Calculated properties

compound	symmetry	case	theory	remark	result
CHCHCHCHCH* dissociation to CHCHCHCHC* + H* at the (111) surface of rhodium	-	-	optB88-vdW//rev-vdW-DF2	the same calculation in rev-vdW-DF2 missed its lab check	activation energy from the adsorbed reactant 0.38 eV
SrMg2Pd	Cmcm	geometry optimized at the r²SCAN level, axis convention a < c < b	HSE06 hybrid DFT	-	ballistic conductance per unit area across the (111) plane 0.504 ×10¹⁵ S/m²
anatase TiO2 supercell of 8 formula units with 1 Dy and 1 Ta substituting for Ti	-	most favorable arrangement found, P1 symmetry, no external stress, a ≤ b in the ideal anatase frame	PBEsol on r²SCAN+rVV10 geometries	not checked against measurements	⟨Z*aa⟩ of Ta 8.79 e; ⟨Z*bb⟩ of Ta 7.18 e; average Born effective charge of Ta along the c axis 7.01 e; ⟨Z*aa⟩ of O -3.14 e; ⟨Z*bb⟩ of O -3.03 e; average Born effective charge of O along the c axis -2.67 e
self-trapped holes (a peroxide at charge +2) in amorphous In-Ga oxide (In:Ga = 2:1)	-	on atoms within a few Å of an O site at the top of the valence band, originally bonded to Ga at 1.81 Å, In at 2.08 Å, In at 2.14 Å	r2SCAN meta-GGA	a learned potential made the glass; not checked against measurements, and a related check on crystals missed; a single hole may be bound too weakly; one site in one model	(2+/+) CTL below the CBM 0.64 eV; (+/0) CTL below the CBM 1.30 eV; (2+/+) CTL above the VBM 0.74 eV; (+/0) CTL above the VBM 0.07 eV
clean ruthenium (0001) surface	-	reaction C5HF6O2* + H2O → Hhfac + OH* at a full inhibitor layer of hexafluoroacetylacetone (enol) (bound by Hhfac → C5HO2F6* + ½ H2; 2.5 per nm²), A = 1.57 nm² per cell	RPBE//r²SCAN+rVV10	r2SCAN+rVV10 missed its lab check on layers' densities and losses	apparent barrier (transition state vs. separated reactants) 0.82 eV; E(adsorbed products) − E(separated reactants) 0.82 eV; ΔE, separated reactants → separated products -1.52 eV; E_des of the gaseous product -2.34 eV
amorphous Al2O3/bixbyite In2O3(001) interface with one nearby O atom replaced by N	-	depth into In2O3 (bixbyite) from interface 1: 7.2 Å	HSE06 hybrid DFT	one site in one model; this method missed its lab check	(+2/0) charge-transition level measured from the valence-band top of bixbyite In2O3 1.59 eV; (0/-1) charge-transition level measured from the valence-band top of bixbyite In2O3 1.88 eV
am-HfO2 with a surface OH concentration of 6.7 per nm²	-	Sn atom (bonded to 4 N, and to O of the surface) of intact adsorbed Sn(NMe2)4, θ = 0.84 nm⁻²	PBEsol ΔSCF on r²SCAN+rVV10 geometries	not checked against measurements; one small patch, and a learned potential made the glass; at best metastable, as a reacted form is lower; a bond of the surface opens	core-level Sn 3d5/2 binding-energy shift (relative to Sn bonded to 4 N in gaseous Sn(NMe2)4) -0.49 eV
SiO2(101) (α-cristobalite, single SiOH: 4.9 nm⁻²)	-	C atom (bonded to 2 H, C and Al; C-C 1.54 Å, C-Al 2.00 Å; one of 2 alike) of intact adsorbed Al(iBu)3, θ = 0.61 nm⁻²	HSE06 ΔSCF on r²SCAN+rVV10 geometries	its lab check passed, but had no case like this	EB(C 1s) (adsorbate-free surface E_vac = 0, calibrated to one experimental line) 288.37 eV